r²SCAN with HSE06 band edges predicts that Se replacing F (SeF) in rutile MgF2 (remark: a further charge may be stable; a charge may not be stable; the carriers may be the host's own; this method missed its lab check) has a highest stable charge of 5 e.

harmonic transition-state theory on r²SCAN+rVV10//rev-vdW-DF2 gives the Langmuir–Hinshelwood step TiF4* + H* → TiF3* + HF* on H-precovered (17.1 H per nm²), Al-terminated Al3Ti(110) (in-plane cell area 1.4 nm²) (remark: the same calculation in rev-vdW-DF2 missed its lab check on clean surfaces' barriers; the layer rearranges into a higher form than its reference, and a lower one may exist; the search may have missed a lower arrangement of the layer; the barrier may be too low, as DFT didn't follow the whole path; a lower path may have been missed; a lower minimum lies just before the saddle; only an estimate, as no saddle converged; may be too fast, as any rise to the separated fragments isn't counted) a log10 of the forward rate constant in s⁻¹ (200 °C, per site at unit coverages) of -5.1, a log10 of the forward rate constant in s⁻¹ (300 °C, per site at unit coverages) of -2.0 and a log10 of the forward rate constant in s⁻¹ (400 °C, per site at unit coverages) of 0.2.

HSE06-D3(BJ)//r²SCAN+rVV10 with a ωB97M-V cluster correction predicts that the reaction O-SiH2(OH)* + H2O → O-SiH(OH)2* + H2 (co-reactant's ligand exchange; following O-H* + SiH2(NEt2)2 → O-SiH2(NEt2)* + HNEt2 and then O-SiH2(NEt2)* + H2O → O-SiH2(OH)* + HNEt2; the grafted Si is bonded to one O of the surface) on (101) surface of α-cristobalite SiO2 with 4.9 Q³ silanols per nm² (in-plane supercell area of 1.63 nm²) (remark: r2SCAN+rVV10 missed its lab check on barriers; a higher saddle may lie on the way) has an activation barrier (from the adsorbed state) of 1.71 eV, a transition-state energy (relative to the separated reactants) of 0.95 eV and a reverse barrier (from the adsorbed products) of 2.24 eV.

HSE06 predicts that a Zr–Ti defect pair (ZrHf–TiHf) in monoclinic HfO2 (charge -2, spin 1, about C1 symmetry, nucleus: O with 3 Hf at 2.10 to 2.19 Å and 1 Ti at 2.25 Å, 2.25 Å from the atom with the most spin) has an isotropic ¹⁷O hyperfine coupling a of 1.94 MHz, an axial ¹⁷O hyperfine coupling b (A∥ = a + 2b) of -0.88 MHz, a net spin on the atom (in its Voronoi cell) of 0.039 electrons, a net s spin on the atom (in its PAW sphere) of -0.001 electrons and a net p spin on the atom (in its PAW sphere) of 0.004 electrons.

HSE06 on r²SCAN geometries gives an In atom (bonded to 5 O and 1 H; to 6 O without the defect; 2.03 Å from the defect) at an O vacancy holding two H (charge +2; as one H on metal and a hydroxyl; the missing O was bonded to 3 In and 1 Zn; nearest metals In at 2.1 Å, In at 2.1 Å, Zn at 2.5 Å, In at 2.6 Å and Zn at 3.2 Å) in amorphous multicomponent oxide with In, Ga and Zn cations in a mole ratio of 2:1:3 (remark: such values missed their lab check, which had only other elements; a learned potential made the glass) a quadrupole coupling C_Q of ¹¹⁵In of 78 MHz.

r²SCAN molecular dynamics gives one impact of a neutral 25 eV Ar atom on adsorbate-free α-Al2O3(0001) (incident along the normal, aimed at a point 0.1 Å from the highest Al atom, on a line that passes 0.10 Å from Al at the top and 1.61 Å from O 0.1 Å below the top, slab at 0 K) (remark: not checked against measurements; one trajectory, not a mean) a kinetic energy of the reflected Ar of 1.78 eV, a share of its energy that the reflected Ar keeps of 7.1 %, an exit angle of the reflected Ar (from the normal) of 5 degrees and a scattering angle of the reflected Ar (from its incident direction) of 175 degrees.

PBEsol ΔSCF on r²SCAN+rVV10 geometries gives a Cl atom (bonded to Hf; Cl-Hf 2.35 Å) of intact adsorbed HfCl4 on bare diamond(100), with symmetric dimers (2×1) (coverage 0.99 per nm²) (remark: its lab check passed, but had no case like this; a lower magnetic state wasn't used) a core-level Cl 2p3/2 binding energy (from the vacuum level of the adsorbate-free surface, calibrated to one measured line) of 204.22 eV.

r2SCAN gives an O atom (bonded to 2 In and 1 Ga at 1.83 to 2.11 Å) in amorphous multicomponent oxide with In, Ga and Zn cations in a mole ratio of 2:1:1 (undefected host, quenched structure no. 8) (remark: such values missed their lab check; a learned potential made the glass) a quadrupole coupling C_Q of ¹⁷O of 4.88 MHz and a field-gradient asymmetry η of 0.48.

HSE06 on r²SCAN geometries gives a Zn atom (bonded to 5 O at 1.88 to 2.36 Å) in amorphous Ga-Zn-O with Ga:Zn = 1:5 (undefected host, quenched structure no. 4) (remark: such values missed their lab check; a learned potential made the glass) a quadrupole coupling C_Q of ⁶⁷Zn of -40.8 MHz.

PBEsol gives randomly placed Zn atoms on Si sites in NiSi [Pnma] (3.1 per 100 lattice sites, or 6% of the Si sites) a density of states at the Fermi level of 0.25 states/(eV atom).

HSE06 predicts that a vacancy–F defect pair (VO–FO) in ZrSiO4 [#141] (charge 0, spin 1/2, about Cs symmetry, nucleus: Zr with 6 O at 2.11 to 2.27 Å and 1 F at 2.28 Å, 3.07 Å from the atom with the most spin) (remark: hardly checked against measurements for such a metal; this charge is never the stable one; much of the isotropic part may be the PAW potential's error; the isotropic part is numerically unsure by about 3 MHz; the orbital term is left out, and may be large; the isotropic part lacks core polarization) has an isotropic ⁹¹Zr hyperfine coupling a of -49.8 MHz.

RPBE//rev-vdW-DF2 gives the surface reaction CH3N(C)CHCO_ads → CH3N(C)CH_ads + CO_ads over Co(0001) (remark: not checked against measurements) a reaction energy (each species adsorbed separately) of -0.03 eV.